Computed values

c-indium sesquioxide, Hf-Zn pair (Hf_In–Zn_In), charge +1, spin 1/2, on the In site with 6 O at a mean 2.19 Å and the In site with 6 O at a mean 2.19 Å, about C1 symmetry, nucleus: In with 6 O at 2.12 to 2.26 Å, 2.26 Å from the atom with the most spin
functional: hybrid DFT (HSE06)
remark: a lower, rearranged state exists; the isotropic part lacks core polarization
smallest-magnitude principal value of the ¹¹⁵In hyperfine tensor: -71.1 MHz
intermediate-magnitude principal value of the ¹¹⁵In hyperfine tensor: -72.3 MHz
A(¹¹⁵In) principal value (largest in magnitude): -74.8 MHz

zinc-blende Si₀.₅Ge₀.₅, Co interstitial (Coᵢ), an ordered alloy, charge +1, spin 1, about Td symmetry, nucleus: Si with 4 Ge at 2.40 Å, 4.61 Å from the atom with the most spin, mean of 12 alike
functional: DD-PBE0 on HSE06 geometries
remark: the isotropic part lacks core polarization
isotropic HFCC of ²⁹Si: -3.80 MHz
anisotropic HF interaction constant b for ²⁹Si (defined by A∥ = a + 2b): -0.76 MHz

Si-terminated bare CoSi₂(111) surface (outermost trilayer Si-Co-Si), Cl atom (bonded to Si of the surface) of reacted MoOCl4 (split into Cl2MoO (on Co and Si), Cl (on Si) and Cl (on Co and Si)), adsorbed at an areal density of 0.91/nm²
functional: PBEsol ΔSCF on r2SCAN+rVV10 geometries
remark: its lab check passed, but had no case like this; other products may be lower
binding energy of the Cl 2p3/2 photoemission line (zero at the Fermi level, calibrated using one measured line): 198.42 eV

zincite (zinc(II) oxide), Pb-for-Zn substitution (Pb_Zn), charge +1, spin 1/2, about C3v symmetry, nucleus: Zn with 4 O at 1.97 to 1.98 Å, 5.24 Å from the atom with the most spin
functional: PBEsol on HSE06 geometries
remark: the isotropic part lacks core polarization
⁶⁷Zn isotropic hyperfine interaction A_iso: -0.63 MHz
Zn-67 anisotropic HFCC A_dip (A∥ = A_iso + 2A_dip): 0.06 MHz

chlorinated monoclinic HfO₂(1̄11) (2.3 terminal Cl nm⁻², 6.9 bridging Cl nm⁻²), recoil ejection of Cl from the surface, outermost Cl atom held by 1 Cl-Hf bond to the surface, recoil direction 50° from the outward normal with random open azimuth, 1.31 nm² cell, 0 K
functional: r2SCAN+rVV10 on r2SCAN geometries
remark: not checked against measurements
ΔE for removal of neutral Cl to infinity (all atoms frozen): 5.44 eV

wurtzite cadmium selenide, Sc-for-Cd substitution (Sc_Cd)
functional: HSE06 + a hydrogenic model with r2SCAN's band mass
remark: spin-orbit coupling matters here, and is left out; less sure for a partly filled d or f shell; this method missed its lab check
(+/0) thermodynamic transition level above the valence band edge: 1.57 eV
(+/0) thermodynamic transition level below the conduction band edge: 0.02 eV

Ta(NtBu)(NEt2)3 adsorbed on fluorinated β-Ga2O3(010), with 2.9 terminal F and 8.7 bridging F per nm², molecular adsorption, coverage 0.49 nm⁻²
functional: r2SCAN+rVV10
remark: the surface is metastable, as it has a lower form
E_def(surface): 2.23 eV
ΔE_def of the adsorbate: 2.17 eV
interaction energy of adsorbate and substrate frozen in their adsorbed geometries: -7.62 eV
nonlocal vdW term of the adsorption energy: -1.31 eV

reaction Rh(hfac)(CO)2* → Rh(CO)2* + hfac* on Rh(211) precovered with 5.6 CO per nm², 1.78 nm² cell, hfac: hexafluoroacetylacetonate
functional: r2SCAN+rVV10//rev-vdW-DF2
remark: the same calculation in rev-vdW-DF2 missed its lab check on clean surfaces' barriers; the barrier may be too high, as the path starts above the reactants' lowest state; DFT didn't follow the whole path; the slab's lower magnetic state isn't used; it binds differently on the clean surface; the clean surface's value is doubtful
transition-state energy relative to that on the clean surface, both referenced to the gas phase: 2.11 eV

the reaction H2* → 2 H* on Mo(110) precovered with 10.7 F per nm², 1.12 nm² cell
functional: harmonic transition-state theory on r2SCAN+rVV10//rev-vdW-DF2
remark: the same calculation in rev-vdW-DF2 missed its lab check on clean surfaces' barriers; the layer has a lower arrangement that the search missed; any barrier to entering the layer is left out
log10 of the reactive sticking probability at 300 °C, assuming no blocking by the layer: -0.6

hexagonal lanthanum(III) oxide (P3̄m1, no. 164), C-for-O substitution (C_O), spin magnetic moments of 0 and 1 μB in charge states +4 and +3, respectively, metastable in charge state +4
functional: DD-r2SCAN
remark: one charge is never the lowest (negative U); the host also self-traps holes; such values missed their lab check
emission bandwidth at 0 K for hole capture by a center of charge +3: 0.52 eV

the reaction ZrI2* + H* → ZrI* + HI* on Al-terminated D023-ZrAl3(110)
functional: harmonic transition-state theory on optB88-vdW//rev-vdW-DF2
remark: the same calculation in rev-vdW-DF2 missed its lab check on barriers; the path's real top is probably higher; only an estimate, as no saddle converged
base-10 logarithm of the per-site forward rate constant in s⁻¹ at 200 °C and unit coverages: -7.4
base-10 logarithm of the per-site forward rate constant in s⁻¹ at 300 °C and unit coverages: -3.7
base-10 logarithm of the per-site forward rate constant in s⁻¹ at 400 °C and unit coverages: -1.0
log10 of the backward rate constant in site⁻¹ s⁻¹ at 300 °C and unit coverages: 13.1

cubic magnesia (Fm3̄m, no. 225), N-Ti pair (N_O–Ti_Mg), charge +2, spin 1/2, about C2v symmetry, nucleus: Mg with 5 O at 2.06 to 2.10 Å and 1 N at 2.25 Å, 2.25 Å from the atom with the most spin
functional: r2SCAN on HSE06 geometries
remark: the isotropic part lacks core polarization
isotropic hyperfine constant a(²⁵Mg): 1.81 MHz
anisotropic ²⁵Mg hyperfine coupling constant b (A∥ = a + 2b): -0.13 MHz

orthorhombic Al2 Ti1 (Cmmm, no. 65), O-vacancy pair (Oᵢ–Va_Al), vacant Al 2b position, lattice parameter a < b
functional: DFT (r2SCAN)
ΔV_rel, 216-site supercell: -0.9 Å^3
minimum interatomic distance between the defect atom and Al: 1.97 Å
distance from the O defect atom to the center of the vacant site: 2.04 Å
Bader charge of the O defect atom: -1.68 e

reaction Al(CH3CH(CH2)CH3)(dmap)* → Al(CH3CH(CH2)CH3)* + dmap* on Al/Cu-terminated η2-CuAl(001) (axes b < c < a), dmap: 1-dimethylamino-2-propoxide
functional: optB88-vdW//rev-vdW-DF2
remark: the same calculation in rev-vdW-DF2 missed its lab check; DFT didn't follow the whole path
reaction barrier measured from the adsorbed reactant: 1.41 eV

low-cristobalite SiO₂ (101) facet terminated by single silanols at 4.9/nm², O atom (in C4H12NO3Si; bonded to 2 O; accepting an H bond from O) of the adsorbed product of the step O-SiH2(NEt2)* + O3 → O-SiH2(NEtCHMe-OOOH)* (earlier: SiH2(NEt2)2 binds at O-H and loses NEt2 as HNEt2), adsorbed at an areal density of 0.61/nm²
functional: HSE06 ΔSCF on r2SCAN+rVV10 geometries
remark: its lab check passed, but had no case like this; the product may have lower forms; less sure, as electrons probably drifted into a level that the hole pulls down
O 1s BE (vs. E_vac of the adsorbate-free surface, one-point calibration to experiment): 540.84 eV
O 1s chemical shift referenced to the substrate's own O 1s line: 2.89 eV

orthorhombic disilicon dinitride oxide (Cmc2₁, no. 36), Cu interstitial migration, path: the lowest for long-range travel along one line, charge 0
functional: DFT (PBEsol)
remark: the supercell may bias an open shell's anisotropy; not checked against measurements
minimum eigenvalue of ΔP_ij = P_ij(saddle) − ⟨P_ij(ground state)⟩, averaged over orientations, P being the elastic dipole tensor (positive for expansion): -2.5 eV
second-largest eigenvalue of the migration dipole tensor P_sad − ⟨P_gs⟩, ground state averaged over its orientations, positive sign for dilation: 1.5 eV
largest eigenvalue of ΔP_ij = P_ij(saddle) − ⟨P_ij(ground state)⟩ averaged over orientations (positive for lattice expansion): 1.6 eV

amorphous gallium zinc oxide with an atomic Ga:Zn ratio of 5:1, O atom (neighbours Ga at 1.84 Å (which has 4 O), Ga at 1.86 Å (4 O), Zn at 1.99 Å (4 O)), defect-free, melt-quenched sample 4
functional: r2SCAN ΔSCF
remark: not checked against measurements; a learned potential made the glass
O 1s core-level shift (CLS) from the mean O binding energy in the pristine film: 0.24 eV

bare Ru(0001), band of the skeletal bend at C bonded to O and W (mixed with the skeletal bend at C bonded to O, two Ru and W; skeletal bend at W bonded to five C and four Ru; the lower in wavenumber of 2 such; 2 modes per cell) at the reacting site before the step W(CO)5* → W(CO)4* + CO* (earlier: W(CO)6 dissociates at its bond to CO), 1.0 nm² cell
functional: DFT (PBEsol)
remark: such values missed their lab check in r2SCAN+rVV10
mean harmonic wavenumber weighted by IR intensity: 363 cm⁻¹

hexagonal cobalt (P6₃/mmc, no. 194), under uniaxial tension along [101̄0], all other stress components relaxed
functional: DFT (PBEsol)
remark: past the first instability in PBEsol
tensile stress (true) at 27.5% extension: 31.0 GPa
tensile stress (true) at 30% extension: 29.7 GPa

beta-Si3N4 (P63/m), Ti on Si's site next to a vacancy of N, on the N site with 3 Si neighbours at a mean 1.73 Å, net spin 1 μB at charge 0 and 0 μB at charge -1
functional: DD-r2SCAN
generalized coordinate change ΔQ, charge states 0/-1: 1.75 amu^½ Å
ΔR_max between charge states 0 and -1: 0.17 Å

Cs single atom on free-standing 1L 1T-PtSe₂ with one V_Pt, transition-state structure for through-plane migration across the sheet
functional: r2SCAN+rVV10
E_def(sheet): 2.72 eV

amorphous In-Ga-Zn-O (In:Ga:Zn = 1:3:6), O atom (bonded to 1 Ga and 3 Zn; 2.75 Å from the defect) at interstitial H (charge +1; as a hydroxyl; nearest metals Zn at 2.4 Å, Zn at 2.4 Å, Zn at 2.5 Å, In at 2.8 Å and Ga at 2.8 Å)
functional: DFT (r2SCAN)
remark: such values missed their lab check; a learned potential made the glass; includes a lasting rearrangement of the glass
¹⁷O quadrupolar coupling constant C_Q: -1.93 MHz
quadrupolar asymmetry parameter η_Q: 0.44

surface reaction CH₂CHCH₂_ads → CH₂CHCH_ads + H_ads on single-crystal Pt(111)
functional: RPBE//rev-vdW-DF2
remark: not checked against measurements
reaction energy relative to isolated adsorbed species, without coadsorbate interactions: 0.25 eV

gas-phase reaction CH3CH2N(CH3)CH3 → N(CH3)2 + C2H5
functional: a collision-limit estimate on CCSD(T)//PBE0-D3(BJ) with Lindemann falloff
remark: not checked against measurements
log10 of the upper-bound rate coefficient in s⁻¹ (300 °C, 100 Pa N₂ buffer gas): -9.4